Calculated properties

r2SCAN predicts that Hf2Ni2Sb (P4/mbm, no. 127) has a N(EF) with SOC of 0.32 per eV per atom.